reaction of MoO2Cl2 with HBr to form MoO2BrCl and HCl in the gas phase | r²SCAN-D4//ωB97X-D3(BJ) (remark: the same calculation in ωB97M-V missed its lab check on transition metals' reaction enthalpies) | ΔrH(298 K): -3.6 kJ mol⁻¹
aqueous cleavage of the Si-O bond of Si(OH)3-OC(O)CH3 (a cluster model of deposited SiO2) by water, model with 3 extra explicit waters, reacting associatively in pure water | ωB97M-V/SMD//B3LYP-D4 (remark: this method missed its lab check; rough, as its top isn't a saddle) | gas-phase electronic contribution to the activation free energy at 25 °C: 22.6 kJ mol⁻¹ | continuum solvation component of the Gibbs free energy barrier at 25 °C: -19.8 kJ mol⁻¹ | contribution of the zero-point energy change to the free energy of activation at 25 °C: 0.5 kJ mol⁻¹ | thermal enthalpy contribution to ΔG‡ at 25 °C: -1.7 kJ mol⁻¹ | −TΔ‡S (25 °C): 45.0 kJ mol⁻¹
isolated slab with 4 metal-atom layers built from bulk P42/nmc Hf0.5Zr0.5O2 in the (001) orientation, cations ordered in alternating Hf and Zr planes, 2 H2O added to each face of the 26 Å² surface cell, Miller indices for a 3.6 × 3.6 × 5.2 Å cell | PBEsol on r²SCAN+rVV10 geometries (remark: the same calculation in r2SCAN+rVV10 missed its lab check; the bare film is only metastable; it may have no barrier to the lower form; only metastable) | adsorption energy per H2O relative to the bare film (negative if favorable): -1.208 eV
single In atom on suspended single-layer 1H-MoS2 with one V_S in the top face, relaxed adsorption geometry, approach from above | r²SCAN+rVV10 | minimum In–S distance: 3.27 angstrom
Si0.5Ge0.5(100)-2×1:H (one per dimer atom) + O (13.1 per nm²), recoil ejection of H from the surface, outermost H atom with 1 H-O bond to the surface, recoil along the outward surface normal, 1.22 nm² cell, 0 K | HSE06 on r²SCAN geometries (remark: not checked against measurements) | energy cost of removing a neutral hydrogen atom with all atomic positions fixed: 5.39 eV
β-Si3N4(0001) with surface densities of 6.0 nm⁻² for NH2 and 6.0 nm⁻² for NH, band of the C-O stretch of CO bonded to Ru (the higher in wavenumber of 2 such; one mode per cell) at the reacting site after the step Ru(chd)(CO)3 → Ru(chd)(CO)2* + CO (chd = 1,3-cyclohexadiene), supercell cross-section 1.5 nm² | rev-vdW-DF2 (remark: the product may have lower forms) | mean length of the bonds involved in the stretch: 1.169 angstrom
post-reactive complex for RhF6 + In(CH3)3 → Rh(CH3)F5 + In(CH3)2F (ligand exchange, gas phase), quartet PES | ωB97X-D3(BJ) | net spin population (α − β) on the first reactant moiety: 2.08
CCHCHCCHC* decomposition to CHCHCCHC* + C* on Mo/Si-terminated MoSi2 (110) of the tetragonal polymorph | r²SCAN+rVV10//rev-vdW-DF2 (remark: not checked against measurements) | reaction energy with each species adsorbed separately: 0.37 eV
monoclinic HfO2(001) film on an amorphous SiO2 substrate, O vacancy (charge +2; 5.9 Å into the monoclinic HfO2 from the interface; nearest its centre are O at 2.1 Å, Hf at 2.3 Å and Hf at 2.3 Å) in a stack | PBEsol on HSE06 geometries (remark: atoms' shifts narrowly missed their lab check; one small model of the interface) | initial-state contribution to the defect-induced Hf 4f binding-energy shift ΔEB of an individual atom 3.6 Å from the defect center (algebraically higher of 2 distinct shifts at that distance): 0.45 eV | defect-induced O 1s core-level binding-energy shift without final-state effects, for an individual atom 3.6 Å from the defect centre: 0.43 eV | defect-induced Hf 4f core-level binding-energy shift without final-state effects, for an individual atom 3.7 Å from the defect centre: 0.41 eV
α-cristobalite SiO2(101) at a hydroxyl coverage of 4.9 nm⁻² (one OH per silanol Si), reaction Ga-O-H* + ZnEt2 → Ga-O-ZnEt* + C2H6 (next cycle's ligand exchange; following O-H* + GaMe3 → O-GaMe2* + CH4 and then O-GaMe2* + H2O → O-GaMe(OH)* + CH4 and then O-GaMe(OH)* + H2O → O-Ga(OH)2* + CH4; the grafted Ga is bonded to one O and one OH of the surface), slab area 1.63 nm² per cell | r²SCAN+rVV10 (remark: the starting surface has a lower form) | highest occupied level of the slab relative to the vacuum level before the reaction: -7.76 eV | vacuum-aligned lowest empty level of the slab before the surface reaction: -1.70 eV | Δμ⊥ per cell (TS minus unreacted surface, positive toward vacuum): 0.03 e Å
ZnInGaO4 (IGZO) in R3m, rhombohedral, calcium-on-indium substitution, ordered approximant, net defect charge -1 e | PBEsol (partly with r²SCAN force constants) + T-matrix (remark: not checked against measurements; the defect's scattering is probably a little low; a charged defect's resonance can depend on the cell's size; the real, disordered material conducts heat much less well) | first (lowest) phonon-scattering resonance frequency, from phase shifts, whether sharp or broad: 2.9 THz
antipolar orthorhombic (Pbca) HfO2 doped with 6.25 cat.% Sc, charge-compensated by oxygen vacancies on 1.56% of the O sites, εxx = εyy = 0% referred to the polar phase's (111) plane, this phase's own lowest-energy orientation, one SQS realization, Hf30Sc2O63 | DFT-PBEsol (remark: not checked against measurements) | energy relative to the polar orthorhombic Pca2_1 film: -12.0 meV per formula unit
Ir (iridium) in Fm-3m, cubic, randomly distributed substitutional Rh on Ir sites, concentration of 5.8 per 100 host sites, no thermal vibrations, isotropic average | r²SCAN + Kubo-Greenwood on PBEsol geometries (remark: the extrapolation to zero broadening is over 20% unsure; spin-orbit coupling, which is left out, would probably raise it) | ρ0: 0.98 uOhm cm | specific residual resistivity of the defects ρ0/c: 0.17 μΩ cm per % of sites
amorphous HfOF2, reaction Hf(CO)* + 4 F* → Hf vacancy + HfF4(CO)(g) at a top Hf atom (originally bonded to 6 F), 1.39 nm² cell | RPBE//r²SCAN+rVV10 (remark: not checked against measurements; a state may be metastable; one site of one small amorphous model) | etch product desorption energy: -0.03 eV
hexagonal lanthanum sesquioxide in P-3m1, trigonal, carbon-on-oxygen substitution, net spin moment: 1 μB for charge +3, 2 μB for charge +2, metastable defect configuration for charge +2 | HISS (remark: one charge is never the lowest (negative U); a lower electronic state was found; the carrier changes its orbital on the way; from an extrapolated curve; such barriers missed their lab check, and real ones can be far lower) | classical electron-capture energy barrier from the crossing of the configuration-coordinate curves, initial charge +3: 0.00 eV
shorted capacitor of wurtzite Al0.67Sc0.33N (0001) on Pt(111) and under W-ended WN(0001), 8 cation planes thick, ordered alloy with zigzag chains of the rarer cation, fcc Pt and NiAs-type WN strained to fit the film, abrupt single-domain model, polarized toward the top interface | RPBE on r²SCAN+rVV10 geometries (remark: not checked against measurements) | electric field across the film thickness (negative when opposing the polarisation): -1.6 MV/cm
amorphous In-Ga-Zn-O (In:Ga:Zn = 1:4:1), Zn atom (bonded to 4 O; 3.57 Å from the defect) at an O vacancy with one H 2.0 Å away (charge -1; as H on metal; the missing O was bonded to 1 In and 2 Ga; the metals nearest to the vacant site are Ga at 1.5 Å, In at 1.6 Å, Ga at 2.3 Å, Ga at 3.3 Å and Zn at 3.6 Å) | DFT-r2SCAN (remark: such values missed their lab check; a learned potential made the glass; metals trap two of the electrons, and in HSE06 such forms are almost never as stable as charge +1) | ⁶⁷Zn NQCC (C_Q): 30.9 MHz | asymmetry parameter η of the electric field gradient tensor: 0.39
otherwise clean Si(001)-2×1, strained by −1.5% in its plane, reaction GeH3* → GeH2* + H* (decomposition of an adsorbed fragment; the group's H moves to a surface Si atom that is three or more bonds from its site, and its Ge atom bonds to a surface Si atom that is bonded to its site) at the two atoms of one dimer (Si-GeH3 and Si-H), 2.29 nm² cell | RPBE//r²SCAN+rVV10 (remark: not checked against measurements) | ΔE to the best-site product found: -0.86 eV
ferroelectric lithium metaniobate in R3c, rhombohedral, iridium-on-lithium substitution | DD-RSH-CAM | ZPL energy for electron capture by the +3 charge state: 3.35 eV | relaxation energy for electron capture in charge state +3: 0.98 eV | average phonon energy ⟨ħω⟩ for electron trapping at a defect of charge +3: 79 meV | HR factor S, lower limit (e⁻ capture, charge state +3): 12.4 | classical electron capture barrier for charge state +3: 1.45 eV | peak photon energy emitted if electron capture by the +3 charge state is radiative: 2.38 eV
In vacancy near the HfO2/InAs(001) interface with In termination, 6.7 Å into the InAs from interface 2, the lower cation-terminated (001) face of InAs against HfO2, at a site bonded to 4 As | DFT-HSE06 (remark: one site in one model; a metastable level; a broken-symmetry spin state; this method missed its lab check) | ET,vert(-1→-2) − EV(InAs): 0.59 eV | Franck-Condon relaxation energy in charge state -2 after the vertical transition from -1: 0.37 eV | ET,vert(-2→-1) − EV(InAs): 0.02 eV | Franck-Condon relaxation energy in charge state -1 after the vertical transition from -2: 0.19 eV | 1D configuration coordinate offset ΔQ, charge states -1/-2: 5.5 amu^½ Å
TiSi (titanium monosilicide) in Pnma, orthorhombic, manganese diffusing by the vacancy mechanism, substituting for Ti, with an Ti vacancy partner, cell setting b < c < a | RPBE on r²SCAN geometries (remark: not checked against measurements) | vacancy–solute binding energy, positive for attraction: 0.21 eV
m-hafnium(IV) oxide, lithium–silicon complex (Li_{i}–Si_{Hf}), charge +1, atom: O with 1 Si at 1.80 Å, 1 Li at 1.99 Å and 2 Hf at 2.30 to 2.34 Å, 1.8 Å from the defect | HSE06 ΔSCF on r²SCAN geometries (remark: such values missed their lab check) | O 1s core-level shift relative to the same site in the perfect crystal: 0.55 eV | O 1s core-level shift with respect to the site-averaged pristine bulk value: 0.29 eV
antimony-doped R3m InGaZnO4 with a dopant concentration of 3.1×10²¹ cm⁻³ (25% of the zinc sites), crystal with Ga and Zn in separate layers, periodic array of neutral dopants, at the undoped r2SCAN lattice, a competing form, site symmetry m | DFT-r2SCAN (remark: not checked against measurements) | energy difference from the preferred form (site symmetry 1): 0.16 eV | interatomic distance from Sb averaged over its first nearest neighbors (1NN): 2.133 angstrom | min. NN distance of Sb: 2.072 angstrom | longest Sb nearest-neighbor bond length: 2.159 angstrom | distance of Sb from the ideal lattice position: 0.32 angstrom
the reaction Al(C2H5)2I* → Al(C2H5)2* + I* on Al/Cu-terminated η2-CuAl(001) (axes b < c < a) | RPBE//rev-vdW-DF2 (remark: the saddle has no imaginary mode on a rigid slab) | activation energy (Ea) relative to the adsorbed reactant state: 0.36 eV | apparent activation energy relative to the gas-phase reactant: -0.34 eV
α-aluminum(III) oxide, palladium-on-aluminum substitution, charge 0, spin 1/2, about C1 symmetry, nucleus: O with 3 Al at 1.80 to 1.92 Å and 1 Pd at 2.10 Å, 2.1 Å from the atom with the most spin | DFT-HSE06 | ¹⁷O isotropic hyperfine coupling constant: -81.2 MHz | axial component of the ¹⁷O hyperfine tensor, (A∥ − A_iso)/2: -24.0 MHz | ¹⁷O CQ: 2.53 MHz | ηQ: 0.59 | N↑ − N↓ in the atom's Voronoi cell: 0.135 electrons | s-orbital spin population in the atom's PAW sphere: 0.010 electrons
product complex of the gas-phase ligand exchange Sb(N(CH3)2)3 + AlCl3 → Sb(N(CH3)2)2Cl + Al(N(CH3)2)Cl2, singlet spin state | ωB97M-V//ωB97X-D3(BJ) (remark: not checked against measurements) | enthalpy at 298 K with respect to the infinitely separated reactants: -202.5 kJ mol⁻¹
Ti2CN in I41/amd, tetragonal, additional atom of tungsten, ordered alloy, substituting for one Ti, which it kicked out | DFT-r2SCAN | Bader charge on W: 1.53 e | local magnetic moment on W: 0 μ_B | relaxation volume ΔV_rel: 24.5 Å3 | minimum W-N distance: 1.96 angstrom | minimum W-C distance: 1.98 angstrom | minimum W-Ti distance: 2.34 angstrom
clean Ru(0001), surface Ru atom (bonded to 9 Ru, and to C and Ru of the adsorbate; level with the adsorbate-free surface's top heavy atom) beside reacted Ru(EtCp)2 (rearranged), areal coverage of 0.99 per square nanometer | RPBE ΔSCF on r²SCAN+rVV10 geometries (remark: its lab check passed, but had no case like this; other products may be lower) | BE(Ru 3d5/2) relative to the Fermi edge with single-line experimental calibration: 279.79 eV | EB(Ru 3d5/2) − EB(substrate Ru 3d5/2): -0.21 eV
monoclinic cobalt monogermanide, (010)-oriented single crystal, current in the (010) plane at 90° to [001], completely diffuse boundary scattering at the surfaces | r²SCAN + a Boltzmann size-effect model (remark: not checked against measurements; its bulk resistivity comes from a calculation that missed its lab check) | electrical resistivity as a 5 nm thin film at 295 K: 115 uOhm cm | electrical resistivity as a 10 nm thin film at 295 K: 82.9 uOhm cm | electrical resistivity as a 20 nm thin film at 295 K: 65.7 uOhm cm
monoclinic zirconium(IV) oxide in P21/c, monoclinic, fluorine–niobium complex (F_{i}–Nb_{Zr}), charge -2, spin 1, about C1 symmetry, nucleus: O with 2 Zr at 2.01 to 2.03 Å and 1 Nb at 2.10 Å, 2.1 Å from the atom with the most spin | PBEsol on HSE06 geometries | ¹⁷O isotropic hyperfine coupling constant: 3.52 MHz | axial component of the ¹⁷O hyperfine tensor, (A∥ − A_iso)/2: 1.13 MHz | N↑ − N↓ in the atom's Voronoi cell: 0.061 electrons
ZnF2(110) carrying one additional ZnF2 formula unit, ligand transfer F* + Sn(acac)2 → acac* + SnF(acac), which hands acac to the added Zn atom (originally bonded to 5 F), 1.65 nm^2 surface supercell | RPBE//r²SCAN+rVV10 (remark: not checked against measurements) | most strongly bound state energy found, relative to the isolated reactants: -1.05 eV | E(separated products) − E(most strongly bound state found): 0.27 eV
TaSi2 (tantalum disilicide) in P6222, hexagonal, freestanding NW (wire axis ∥ [0001], D = 0.47 nm), wire stoichiometry Ta3Si5, 8 atoms in the 1D unit cell, temperature 300 K, axial current flow | DFT-r2SCAN (remark: not checked against measurements; very sensitive to the Fermi level; another spin state competes) | ballistic-limit conductance (chemical potential shift Δμ = -0.2 eV): 2.52 G₀ | ballistic-limit conductance (chemical potential shift Δμ = -0.1 eV): 2.85 G₀ | ballistic-limit conductance (chemical potential shift Δμ = +0.1 eV): 1.05 G₀ | ballistic-limit conductance (chemical potential shift Δμ = +0.2 eV): 0.998 G₀